DFT results

With DD-RSH-CAM, we obtain for Sc_Si in low quartz (silica) (remark: less sure for a partly filled d or f shell; the host's gap may be too wide; this method missed its lab check) a (0/-) acceptor level above the valence band of 3.70 eV and a (0/-) acceptor level below the conduction band of 7.22 eV. Calculations on a single O atom inserted into amorphous W4N (in one cell, at the highest saddle of the easiest endless path, with nearby atoms W 2.00, W 2.00, W 2.10, W 2.11 Å away, without zero-point energy) with RPBE on rescaled r²SCAN geometries (remark: not checked against measurements; for H in metallic glasses such barriers are mostly above the measured ones; a learned potential made the glass) yield an activation energy Qp for permeation from gaseous triplet O2 on a per-atom basis of -0.33 eV. Calculations on niobium nitride (Fm-3m) (in tension along [110], other stresses relaxed) with r2SCAN (remark: in r2SCAN the structure is unstable, or nearly so, even before it's strained) yield a volume change at 7.2% tensile strain of 1.5 % and a volume change at 7.5% tensile strain of 1.4 %. With HSE06 on r²SCAN geometries, we obtain for a Zn atom (neighbours O at 1.98, 1.98, 2.02 and 2.36 Å; nearest metal Zn at 2.81 Å; 1.38 Å from the defect) at an O vacancy (charge +1; the missing O was bonded to 1 Ga and 2 Zn; nearest metals Zn at 1.4 Å, Ga at 1.8 Å, Zn at 3.0 Å, Zn at 3.3 Å and Ga at 3.4 Å) in a-GaZnO (Ga:Zn = 1:2) (remark: a learned potential made the glass; this form is never the stable one in HSE06) a s-orbital spin population in the atom's PAW sphere of 0.017 electrons, a p-orbital spin population in the atom's PAW sphere of 0.025 electrons and a d spin density integrated over the atom's PAW sphere of 0.018 electrons. Calculations on Al(acac) adsorbed on Al/Sc-terminated Al3Sc(111) (acac: acetylacetonate) with RPBE//rev-vdW-DF2 (remark: the same calculation in rev-vdW-DF2 missed its lab check) yield a formation energy relative to Al(s), CH4(g), H2O(g) and H2(g) of 4.70 eV. Calculations on CCCCO(ads) → CCC(ads) + CO(ads) on Mo(110) with rev-vdW-DF2 (remark: not checked against measurements) yield a reaction energy with each species adsorbed separately of -0.42 eV. Calculations on the reaction SnH3(SiH3)(g) + e⁻ → SnH3⁺(g) + SiH3(g) + 2e⁻ with ωB97M-V//ωB97X-D3(BJ) (remark: not checked against measurements) yield a thermochemical threshold Eth(0 K) of 10.41 eV. With transition-state theory on PBEsol with r²SCAN+rVV10's prefactor, we obtain for a single Cu adatom at a close-packed step, with Mg in every second site of its edge, of Cu(100) (remark: the same calculation in r2SCAN+rVV10 missed its lab check on barriers; the adatom is metastable, as it's lower once it enters or rearranges the surface; the added element's arrangement is assumed) an intralayer hop rate per path on the terrace, 25 °C of 52 s⁻¹, an intralayer hop rate per path on the terrace, 100 °C of 7800 s⁻¹, an intralayer hop rate per path on the terrace, 250 °C of 2.4e+06 s⁻¹ and an intralayer hop rate per path on the terrace, 400 °C of 5.7e+07 s⁻¹. With PBE0-D3(BJ)/SMD//B3LYP-D4 with no outer waters and a literature proton hydration energy, we obtain for the ionization of [Co(C2O4)(H2O)4] in water to its conjugate base [Co(C2O4)(OH)(H2O)3]⁻ and H⁺ (ligand, in any protonation state: oxalate) (remark: the same calculation in ωB97M-V/SMD missed its lab check; the method's mean absolute error on like measurements is 4.1 log units) an acid dissociation constant (pKa) at 25 °C of 13.2. With PBEsol, we obtain for a 6-atom Mo cluster on monolayer MoTe2 (unreacted with the surface) (remark: the same calculation in r2SCAN+rVV10 missed its lab check; rests on an intact structure that is metastable against reacting with the surface) an energy of the heaped or upright form less the flat-lying form of -2.34 eV. With HSE06, we obtain for Cr on Li's site in ferroelectric LiNbO3 (R3c) (remark: less sure for a partly filled d or f shell; the host's gap is unsure; this method missed its lab check) a (4+/3+) transition level above the valence band of 1.05 eV, a (4+/3+) transition level below the conduction band of 4.18 eV, a (3+/2+) triple donor level above the valence band of 1.46 eV, a (3+/2+) triple donor level below the conduction band of 3.77 eV, a (2+/+) double donor level above the valence band of 4.40 eV and a (2+/+) double donor level below the conduction band of 0.83 eV. With ωB97X-D3(BJ), we obtain for gas-phase SiH2Cl2 activation by RhH(CO)3 through oxidative addition to yield RhH2(SiHCl2)(CO)3 an entropy of reaction at 298 K and 1 bar of -175.7 J/(mol K) and a ΔZPE_rxn of 6.1 kJ mol⁻¹.